Q: What does the study of doping limits (r2SCAN, against HSE06's band edges) give for HfY2O5 (Pnma)?
A: The n-type pinning energy below the CBM is 0.69 eV and the p-type Fermi-level pinning energy above the valence-band maximum is 1.94 eV.

Q: What does DFT-HSE06 give for InBi3O6 (Cmc21)?
A: The net magnetization is 0.0 μ_B/atom.

Task: estimate the DFT-r2SCAN result for beta-Si3N4 (P63/m).
Answer: calculated density 3.20 g/cm³ and E_coh per atom 6.02 eV atom⁻¹
As measured, it has a density of 3.1 g/cm³ (β, ceramic, hot-pressed). As measured, Si3N4 (hexagonal) has a cohesive energy of 5.93 eV per atom (atomization energy from thermochemical data at 298 K).

Task: estimate the r2SCAN+rVV10 result for Ga3Y2Ge (Pmm2).
Answer: net magnetization 0.0 μ_B/atom

Q: What does DFT-r2SCAN give for In8Ag16B8SeS31 (P1)?
A: The formation energy from the elements is -0.4 eV atom⁻¹.

Q: What does G₀W₀@r2SCAN (with r2SCAN's spin-orbit coupling added) give for ZnMg3Se4 (Pmn21)?
A: The calculated direct bandgap E_g,dir (G0W0 with SOC) is 3.99 eV and the calculated E_g,dir − E_g (G0W0+SOC) is 0.00 eV.

Task: estimate the DFT-r2SCAN result for HgDy4 (I4/mmm).
Answer: minimum swap energy ΔE_swap over pairs of unlike atoms 1.22 eV

Q: What does DFT-r2SCAN give for a (001)-oriented AuNb surface (Cmme)?
A: The DFT-r2SCAN adsorption energy of atomic hydrogen is 0.044 eV.

Q: What does DFT-r2SCAN give for a (101)-oriented CuAu-I-type PdMn surface?
A: The surface energy per unit area is 1.6 J m-2.

Q: What does r2SCAN+rVV10 give for a (10-10)-oriented Zn2Rh3Ti surface (P-3m1)?
A: The surface energy per unit area is 2.5 J m-2.

Q: What does r2SCANh give for MoMgN2 (P63/mmc)?
A: The calculated bandgap energy is 1.3 eV.

Task: estimate the DFT-r2SCAN result for a (110)-oriented trirutile Cr2TeO6 surface.
Answer: valence band maximum below the vacuum level 6.7 eV

Task: estimate the DFT-r2SCAN result for a (10-10)-oriented Yb3Ge5 surface (P-62m) (remark: on the YbGe side of (10−10), with the saddle 0.10 eV below the gas).
Answer: dissociative adsorption barrier of gas-phase NH3 (r2SCAN) 0.00 eV

Task: estimate the r2SCAN, against HSE06's band edges result for Cr(Al) in aluminium molybdate (Pbcn).
Answer: donor transition level below the conduction band minimum 3.82 eV and acceptor level above the VBM 4.87 eV

Task: estimate the HSE06 with spin-orbit coupling result for CdBi4Se7 (P-3m1).
Answer: E_g (HSE06+SOC) 0.04 eV and E_inv (HSE06, negative for inverted bands) -0.04 eV

Task: estimate the r2SCAN+rVV10 result for AlZn2AgS4 (I-42m).
Answer: calculated density 4.06 g/cm³, formation energy with respect to competing phases 12 meV per atom and E_coh per atom 3.74 eV atom⁻¹